First-principles data

We ran r2SCAN on HSE06 geometries on the Fe_Ga–Zn_Ga complex in monoclinic gallium sesquioxide (charge +1, spin 3/2, on the Ga site with 4 O at a mean 1.84 Å and the Ga site with 6 O at a mean 2.00 Å, about C1 symmetry, nucleus: Ga with 6 O at 1.91 to 2.11 Å, 3.09 Å from the atom with the most spin) (remark: the ground state is unsure) and found that its quadrupole coupling eQVzz/h of ⁶⁹Ga is 19.0 MHz and its net spin on the atom (in its Voronoi cell) is 0.003 electrons. When the P_N–N_i complex in wurtzite gallium mononitride (charge 0, spin 1/2, about Cs symmetry, nucleus: Ga with 4 N at 1.91 to 1.96 Å, 4.7 Å from the atom with the most spin, mean of 2 alike) is calculated with r2SCAN on HSE06 geometries, the quadrupole coupling eQVzz/h of ⁶⁹Ga is 8.03 MHz and the net spin on the atom (in its Voronoi cell) is 0.004 electrons.